DFT results

MoBO3 in P63/mmc
functional: HSE06 hybrid DFT
largest local moment: 1.61 μB
spontaneous magnetization: 0.00 T

NbZn2Ga in Cmcm
functional: r2SCAN meta-GGA
bulk modulus B_0: 129 GPa

AsRhSb in P21/c, gap: HSE06, wavelength: 365, period: 100, width: 30, height: 150
functional: an index that was given by hand
remark: a lower bound, with an index that was given by hand
wire-grid extinction ratio (ER) at λ = 365 nm: 67.6 dB

ordered PbHf0.5Ti0.5O3 in R3m
functional: HSE06 hybrid DFT
calculated electronic band gap: 3.9 eV

O2Si in I-4
functional: r2SCAN meta-GGA
density ρ: 2.37 g/cc
signed distance to the hull of all other phases (positive above): 26 meV atom⁻¹
experiment: O2Si (low-tridymite): density = 2.26 g/cm³ (298 K)

AsIn3S3 (201) in Cm
functional: r2SCAN+rVV10
surface formation energy: 0.6 J m⁻²

B2CuO4 in P42/mnm
functional: r2SCAN+U
bulk modulus B_0: 213 GPa

Nb3O12Sr4Ti in P4/mmm
functional: r2SCAN meta-GGA
ΔR between polarizations at 633 nm: 7 points
avg. imaginary dielectric constant from band-to-band transitions (800–2500 nm): 0.8
mean absorption cross section per unit volume of a small sphere in water at wavelengths from 700 to 1350 nm: 50.4 μm² per μm³
mean absorption cross section per unit volume of a small sphere in water at wavelengths from 400 to 700 nm: 3.3 μm² per μm³

Se4Sm2Sr (100) in I-42d
functional: r2SCAN meta-GGA
surface formation energy: 0.6 J m⁻²

Ba3AlO4F in I4/mcm
functional: r2SCAN meta-GGA
magnetic moment per atom: 0.0 μB per atom

ordered GaSb0.75P0.25 in I-42m
functional: HSE06 hybrid DFT
calculated electronic band gap: 1.1 eV

B2BeC2 in Pmmn
functional: HSE06 hybrid DFT
magnetic moment per atom: 0.0 μB per atom

PaMn2 in I4/mmm
functional: r2SCAN meta-GGA
avg. imaginary dielectric constant from band-to-band transitions (800–2500 nm): 50.0
mean absorption cross section per unit volume of a small sphere in water at wavelengths from 700 to 1350 nm: 3.0 μm² per μm³
mean absorption cross section per unit volume of a small sphere in water at wavelengths from 400 to 700 nm: 14.2 μm² per μm³

Cu2Li4S8TaV in P-4m2
functional: r2SCAN meta-GGA
formation energy from the elements: -1.1 eV per atom

F6Hg2K in R32
functional: DFT (PBEsol)
magnetic moment per atom: 0.0 μB per atom

Ir3KPt2Te10Tl2 in C2/m
functional: r2SCAN meta-GGA
magnetic moment per atom: 0.0 μB per atom